Within vdW-DF3-opt1, a thin film exposing the (110) face of Rb3Bi (thickness ≈ 10 Å) (remark: doubtful) is found to have a work function Φ of 2.79 eV.
Ag4CuZn5(110) surface (space group P4/mmm, no. 123) (t_film = 8.4 Å) was studied in HISS, where its work function Φ equals 4.46 eV.
Zr2N(110) surface (space group I4_1/amd, no. 141) (t_film = 7.9 Å) was studied in GGA-PBEsol, where its work function Φ equals 3.25 eV.
The (101) surface of MgSc2Ge2 (space group P4/mbm) (12.0 Å film) was studied in GGA-PBEsol, where its work function Φ equals 3.56 eV.
Within BEEF-vdW, Nb4AuSiC2(11-20) surface (space group P-6m2, no. 187) (t_film = 7.9 Å) is found to have a work function Φ of 4.21 eV.
EuCrO4(100) surface (space group I4_1/amd, no. 141) (t_film = 3.6 Å) was studied in r²SCAN, where its work function Φ equals 4.38 eV.
The (001) surface of Y3Au4Ga2 (space group C2/m) (7.7 Å film) was studied in optB88-vdW, where its work function Φ equals 4.26 eV.
Within SG4, IrB3(11-20) surface (space group P-6m2, no. 187) (t_film = 5.8 Å) is found to have a work function Φ of 5.45 eV.
LaRhGe(110) surface (space group I4_1md, no. 109) (t_film = 4.6 Å) was studied in HSE, where its work function Φ equals 3.06 eV.
Ca2Ag(110) surface (space group Pnma, no. 62) (t_film = 3.5 Å) was studied in r2SCAN+SOC, where its work function Φ equals 2.70 eV.
Within r²SCAN, Nb2Co(101) surface (space group I4/mcm, no. 140) (t_film = 3.8 Å) is found to have a work function Φ of 4.01 eV.
Sc5PtAu4(110) surface (space group P4/mmm, no. 123) (t_film = 4.7 Å) was studied in vdW-DF-cx, where its work function Φ equals 2.99 eV.